Simulation summary

monoclinic Hf$_{2}$N$_{2}$O [C2/m], -1% equibiaxial strain in (001)
functional: PET-OMat-S+D3(BJ) (machine-learned potential)
energy relative to the unstrained cell: 3.194 meV/atom
mean in-plane stress, positive in tension: -4.365 GPa

Ni5Au2Sb [I4/mmm]
functional: HSE06
remark: doubtful: it relaxed to a cell whose proportions differ from the given one's by over 8%
energy of formation: 0.0 eV/atom

monoclinic Mg$_{3}$Si$_{2}$GeP$_{6}$ [C2]
functional: SevenNet-l3i5 (machine-learned potential)
lowest optical phonon at the zone centre (negative if imaginary): 83.76 cm⁻¹

triclinic C$_{4}$H$_{5}$N$_{3}$Te [P$\bar{1}$]
functional: r²SCAN+D3(BJ)
volume: 11 Å³/atom